Q: What does rev-vdW-DF2//r2SCAN+rVV10 give for the reaction O-H* + Mo(C6H6)2 → O-Mo(C6H6)(C6H6·H)* at a full inhibitor layer of (dimethylamino)trimethylsilane (bound by SiMe3(NMe2) + H* → SiC3H9* + C2H7N; 2.8 per nm²) on amorphous SiO2 with 4.1 OH per nm² (1.45 nm² cell) (remark: not checked against measurements; a spectator ligand has slipped on or left its metal; one patch of a glass that a learned potential made; the slab has a lower form)?
A: The activation barrier from the adsorbed state is 3.47 eV.

Task: estimate the RPBE//r2SCAN+rVV10 result for the reaction PH3(g) → PH2* + H* (dissociative adsorption) at the two atoms of one dimer (bare Si and bare Si) on clean strained-Si (001) surface (2×1, −1.5% in-plane strain) (2.29 nm² supercell) (remark: r2SCAN+rVV10 missed its lab check on barriers).
Answer: activation energy from the adsorbed state 0.68 eV, transition state energy with respect to the isolated reactants -0.01 eV and activation energy of the reverse reaction 1.69 eV